Calculated properties

According to r2SCAN meta-GGA, an O3≡Si• dangling bond near the SiO2/Si0.75Ge0.25(001) interface, with the Si0.75Ge0.25 pseudomorphically strained to Si (3.6 angstroms inside the SiO2 (amorphous) from interface 2) (remark: one site in one model; shallow levels aren't counted) has a stable charge state across the Si0.75Ge0.25 band gap of 0.00 e. At the HISS level, a Si dangling bond (backed by two Ge and one O) with added Cl near the interface of HfO2/SiO2 on Si0.75Ge0.25(001) strained to Si (0.4 Å into Si0.75Ge0.25 from interface 4, bottom Si0.75Ge0.25 (001) face / SiO2) (remark: one site in one model; shallow levels aren't counted; a lower structure may be missing) shows a stable charge state across the Si0.75Ge0.25 band gap of 0.00 e.